Crystal, Space group, Case, Method, Remark, Result
Fe, -, "film with its surfaces parallel to the (001) planes, about 10 Å thick, with ruthenium in place of the outermost iron", PBE, -, electronic density of states near the Fermi level (within about 0.2 eV) 0.984 states/eV per atom; spin polarisation in the vicinity of the Fermi level 22.17 %; highest spin moment of any atom 2.492 μ_B
ZnLi2Si3, #8, "As_Si (next to 6 Li, 1 Si and 3 Zn), 1 in every 12 substituted", PBE, -, ΔE_sub -0.49 eV
In3Ga2PAs4, Imm2, "(100) surface, 4.2 Å film", PET-OMAD-S (machine-learned potential), -, surface energy σ 0.50 J/m²
AgKO2, #14, -, HSE06@PBE, -, computed smallest direct gap 2.281 eV
NiAs-type CrTe, P63/mmc, "(11-20) surface, 4.0 Å film", PBEsol, -, mean nearest-neighbor separation 2.665 Å; distance between the top and bottom atomic planes of the slab 2.719 Å; smallest interatomic separation 2.665 Å
SnCs2I6 (111), #225, 7.0 Å thick film, HSE06@PBE, -, computed band gap 1.45 eV
GeBiSbTe4, R3m, "sheet, 1 layer", rev-vdW-DF2, -, cleavage energy Ecl 0.34 J/m²
ScInO3 (11-20), #161, 5.5 Å thick film, HSE06, -, computed smallest direct gap 3.259 eV
PdCoFe (100), #107, 4.2 Å thick film, AM05, -, electronic density of states near the Fermi level (within about 0.2 eV) 1.003 states/eV per atom; spin polarisation in the vicinity of the Fermi level -62.17 %; highest spin moment of any atom 3.157 μ_B
AlGaNAs (11-20), #156, 5.3 Å thick film, PBE, -, computed smallest direct gap 1.155 eV
SiGe3C2O4, #5, -, rSCAN, doubtful: it includes the strain energy of another functional's geometry, E_form -0.99 eV atom⁻¹
Mo2STe3, #156, "neutral V_Mo (next to 3 S and 3 Te), 24-atom simulation cell", LDA, doubtful, total spin magnetic moment of the cell 0.000 μ_B
rock-salt YN (001), -, 12.3 Å thick film, PBE, -, conduction band minimum below the vacuum level 2.99 eV
BaSi (001), #63, 4.1 Å thick film, PBE, -, WF 2.20 eV
In2Zn3S6, #156, "neutral V_In (6-fold site), 33-atom simulation cell", r²SCAN+D3(BJ), "doubtful: the moment doesn't fit the electron count, so bands are partly filled on this k-mesh", total spin magnetic moment of the cell 1.933 μ_B; highest spin moment of any atom 0.293 μ_B
Al4GeO8 (001), #12, 7.6 Å thick film, PBE, -, ionization potential (IP) 6.59 eV
GeSeS, #9, -, GLLB-SC, -, computed band gap 3.33 eV
GaSb, #119, "Sn_Ga, Sn doping level: 25%", revTPSS, -, electronic density of states near the Fermi level (within about 0.4 eV) 0.414 states/eV per atom
Zn2CdMgO4 (11-20), #156, 5.0 Å thick film, HSE06@PBE, -, computed smallest direct gap 2.998 eV
Rb2Se3 (110), #36, 18.7 Å thick film, PBEsol, -, ionization potential (IP) 3.95 eV
Ga2In6Te3Se5, #6, -, r²SCAN+D3(BJ), -, orientationally averaged effective hole mass (harmonic average) 0.216 m_e
WTeMo2O12, Imm2, -, LDA, doubtful, effective mass of electrons 0.54 m_e
WTaS2Te2, #8, "2D sheet, layer count 2", rev-vdW-DF2, -, electronic density of states near the Fermi level (within about 0.2 eV) 0.693 states/eV per atom
Cu4Co (100), #12, 7.3 Å thick film, PBEsol, -, surface energy σ 2.06 J/m²